First-principles data

1. clean Ag(100) surface after uptake of 18.1 Br atoms/nm², lateral cell area of 1.33 nm²: RPBE//r²SCAN+rVV10 (remark: a rebuilt layer, which a real surface needn't reach; r2SCAN+rVV10 missed its lab check on level shifts) electron work function 5.80 eV, modification-induced work function change, ΔΦ 1.76 eV
2. free-standing brookite TiO2 nanosheet with (100) faces and 6 cation layers, top and bottom surfaces each with 1 H2O added per 28 Å², Miller indices of the 9.2 × 5.4 × 5.1 Å cell: r²SCAN+rVV10 (remark: not checked against measurements) CN_eff (cation layer 1 from the surface, two-face average) 4.8, CN_eff (cation layer 2 from the surface, two-face average) 5.9, CN_eff (cation layer 3 from the surface, two-face average) 5.8
3. gas-phase reaction AsH2(vinyl) → AsH3 + C2H2: transition-state theory on CCSD(T)//PBE0-D3(BJ) (remark: not checked against measurements) log10 of the high-pressure-limit rate constant in s⁻¹ at 200 °C -27.6, log10 of the high-pressure-limit rate constant in s⁻¹ at 300 °C -20.5, log10 of the high-pressure-limit rate constant in s⁻¹ at 400 °C -15.4
4. gas-phase dissociation SiF3(SMe)⁺ → SiF3 + SMe⁺: ωB97M-V//ωB97X-D3(BJ) (remark: not checked against measurements) energy change on dissociation at 0 K 3.49 eV
5. CH2CC(ads) → CHCC(ads) + H(ads) on the Mo(111) surface: rev-vdW-DF2 carbon-hydrogen distance in the activated complex (bond being broken) 1.50 angstrom, rigid-slab imaginary frequency at the first-order saddle point, given as a positive number 952 1/cm, Bader charge on the adsorbate in the transition state (net) -1.84 e, E_ZPE(TS) − E_ZPE(IS) -0.15 eV
6. wurtzite zinc(II) oxide (P6_3mc), Cu substitutional on Zn (CuZn): r²SCAN with HSE06 band edges (remark: this method missed its lab check on levels) E_ZPL (electron capture, initial charge +1) 1.59 eV, lattice reorganization energy λ (e⁻ capture, initial q = +1) 0.36 eV, average phonon energy ⟨ħω⟩ for electron trapping at a defect of charge +1 62 meV, lower-bound estimate of the Huang–Rhys parameter S for electron trapping in charge state +1 5.9, classical electron capture barrier for charge state +1 1.04 eV, FWHM at 300 K of the luminescence from electron capture by a centre of charge +1 0.39 eV
7. Σ51 (551)[1-10] symmetric tilt grain boundary in bcc W: DFT (PBEsol) (remark: not checked against measurements; may depend on the cell's size) work of separation (W_sep) 5.32 J/m²
8. C at the Σ5(001) twist GB in fcc Cu, interstitial segregant, 1.56 atoms/nm² of boundary: PBEsol + Landauer transport (remark: the same calculation in r2SCAN missed its lab check on pure metals' clean boundaries; the solute changed the boundary's structure; may not be converged) segregation-induced change in GB specific resistance 0.083 fΩ m², specific resistance (resistance × area) 0.244 fΩ m², average electron reflection coefficient 21.3 %, Landauer conductance divided by cross-sectional area 0.8741 ×10¹⁵ S/m²
9. rutile stannic oxide, In-H pair (In_Sn–H_i), q = 0: DFT (r2SCAN) Bader charge of one O atom 1.2 Å from the defect center -1.32 e, Bader charge of one O atom 1.8 Å from the defect center -1.28 e, Bader charge of one O atom 2.3 Å from the defect center -1.28 e, Bader charge of one O atom 2.6 Å from the defect center -1.28 e, Bader charge of one Sn atom 2.6 Å from the defect center 2.57 e, O Bader charge (mean of 3 atoms, 2.9 Å from defect centre) -1.29 e
10. La-substituted wurtzite AlN (16.7% cation-site substitution), (0001) film, -2% biaxial strain, one Al40La8N48 SQS: r²SCAN+rVV10 (remark: not checked against measurements) unit-cell edge length a 3.180 angstrom, cell length c 5.262 angstrom
11. the gas-phase ion-pair formation e⁻ + (CH2SiH2)2 → C2H7Si2⁺ (SMILES [CH]1[SiH2]C[SiH2]1) (rearranged) + H⁻ + e⁻, parent molecule: 1,3-disilacyclobutane: PBE0-D3(BJ)//ωB97X-D3(BJ) (remark: not checked against measurements) thermochemical onset at 0 K 10.00 eV
12. Cl at a Si site of the [001] Σ5 (210) symmetric tilt grain boundary in C1 (CaF2-type) NiSi2, one impurity atom per 1.30 nm²: DFT (r2SCAN) (remark: not checked against measurements) energy change on moving the solute from a substitutional site in bulk NiSi2 to the most stable segregation site -2.02 eV
13. scission of surface-bound CNH into surface-bound NH and a carbon adatom on the Ni/Si termination of NiSi(111): optB88-vdW//rev-vdW-DF2 (remark: the same calculation in rev-vdW-DF2 missed its lab check) E_TS − E_IS, with the adsorbed reactant as initial state 1.40 eV
14. bare AlN(10-10), N atom (in C4H12NSi; bonded to 2 C and Si, and to Al of the surface) of reacted SiMe2(NMe2)2 (split into C4H12NSi (on Al and N) and C2H6N (on Al)), coverage 1.08 per nm²: r²SCAN+rVV10 (remark: other products may be lower) shortest N-C bond distance 1.48 angstrom, N-C bond length (max) 1.49 angstrom, length of the N–Si bond 1.90 angstrom, length of the N-Al bond to the substrate 2.00 angstrom, height z (z = 0 at the top heavy atom of the adsorbate-free surface) 1.8 angstrom
15. diamond cubic elemental silicon, Se substitutional (SeSi), charge +1, spin 1/2, about Td symmetry, nucleus: Si with 4 Si at 2.35 to 2.36 Å, 3.71 Å from the atom with the most spin, mean of 12 alike: r²SCAN on HSE06 geometries (remark: the isotropic part lacks core polarization) isotropic ²⁹Si hyperfine parameter A_iso -9.16 MHz, ²⁹Si anisotropic hyperfine parameter b (with A∥ = a + 2b) -0.56 MHz
16. m-zirconium oxide, missing Zr atom (VZr), charge -3, spin 1/2, about C1 symmetry, nucleus: O with 4 Zr at 2.18 to 2.30 Å and 1 O at 2.20 Å, 2.2 Å from the atom with the most spin: PBEsol on HSE06 geometries (remark: this charge is never the stable one) isotropic hyperfine parameter a for ¹⁷O -44.5 MHz, anisotropic ¹⁷O hyperfine coupling constant b (A∥ = a + 2b) -38.0 MHz, ¹⁷O quadrupolar coupling constant C_Q -3.61 MHz, Voronoi atomic spin population ρ 0.242 electrons